DFT results

r2SCAN+rVV10 gives ordered ZnTe₀.₇₅S₀.₂₅ in No. 215 an energy of formation of -0.6 eV/atom.
DFT (PBE) gives Ca₂SnP₂Cl₂ in No. 166 an energy of formation of -1.3 eV/atom.
r2SCAN+rVV10 gives Cs₅AuSeI₂ in No. 129 an energy of formation of -1.3 eV/atom.
DFT (PBE) predicts that Be₃SeBr₄ in No. 24 has an energy of formation of -0.9 eV/atom.
r2SCAN+rVV10 gives K₂AuP in No. 63 an energy of formation of -0.6 eV/atom.
r2SCAN meta-GGA gives Mg₂NI in No. 33 an energy of formation of -0.9 eV/atom.
r2SCAN+rVV10 predicts that Mn₂NI in No. 33 has an energy of formation of -0.5 eV/atom.
r2SCAN meta-GGA gives Mn₆Ni₁₆Ge₇ in No. 225 an energy of formation of -0.3 eV/atom.
DFT (PBE) predicts that Lu₂Ni₃Si in No. 194 has an energy of formation of -0.7 eV/atom.
DFT (PBE) gives Ta₂B in No. 140 an energy of formation of -0.5 eV/atom.
r2SCAN meta-GGA gives HfNiSi₃ in No. 65 an energy of formation of -0.5 eV/atom.
r2SCAN meta-GGA gives CsPdInF₆ in No. 216 an energy of formation of -2.4 eV/atom.
vdW-DF3-opt2 predicts that ScHS₂ in No. 36 has an energy of formation of -1.3 eV/atom.
r2SCAN+rVV10 predicts that Bi3RuI2 in C2/m has an energy of formation of -0.2 eV/atom.
r2SCAN+rVV10 gives LiMn₂Zn₂P₃ in No. 156 an energy of formation of -0.5 eV/atom.
DFT (PBE) predicts that U2ZrP3 in I4/mmm has an energy of formation of -1.2 eV/atom.
r2SCAN meta-GGA gives CeIrSi in No. 62 an energy of formation of -1.0 eV/atom.
r2SCAN meta-GGA predicts that TiNbSn in P63/mmc has an energy of formation of -0.1 eV/atom.
r2SCAN meta-GGA predicts that Zr₂B in No. 194 has an energy of formation of -0.5 eV/atom.
DFT (PBE) gives CuCo₂O₄ in No. 227 an energy of formation of -1.0 eV/atom.
DFT (PBE) predicts that SrV₂O₄ in No. 12 has an energy of formation of -2.4 eV/atom.
r2SCAN+U predicts that Cs₂NaFeF₆ in No. 225 has an energy of formation of -3.0 eV/atom.
rev-vdW-DF2 predicts that rhombohedral BiAlO3 in R3c has an energy of formation of -2.3 eV/atom.
r2SCAN+D4 gives NbO₂ in No. 14 an energy of formation of -2.8 eV/atom. Experimentally, NbO2 (I41/a) has a formation enthalpy of -2.749 eV/atom (298 K).
r2SCAN meta-GGA predicts that LiMgTiRuO₆ in No. 146 has an energy of formation of -2.3 eV/atom.
r2SCAN+rVV10 predicts that SrBr₂·H₂O in No. 62 has an energy of formation of -1.8 eV/atom. In the lab, SrBr2·H2O (Pnma) shows a formation enthalpy of -1.779 eV/atom (single crystal, 298 K).
r2SCAN meta-GGA gives Cs2TlAgBr6 in Fm-3m an energy of formation of -1.2 eV/atom.
r2SCAN+U predicts that NaMnO₂ in No. 122 has an energy of formation of -1.8 eV/atom.
DFT (PBE) gives Li₂MoO₄ in No. 146 an energy of formation of -2.2 eV/atom. Experimentally, Li2MoO4 (hexagonal, R-3) has a formation enthalpy of -1521 kJ/mol.
r2SCAN+U+rVV10 gives NiCoO2(OH)2 in P1 an energy of formation of -1.1 eV/atom.
optB86b-vdW predicts that ordered Na₀.₅Li₀.₅ErTe₂ in No. 166 has an energy of formation of -1.3 eV/atom.
r2SCAN meta-GGA gives ScIr₃Al₂ in No. 164 an energy of formation of -1.1 eV/atom.